DFT results

The (110) surface of Sr6PbGeO2 (Fm-3m) was studied in RPBE, where its N adsorption energy (RPBE) equals 0.04 eV.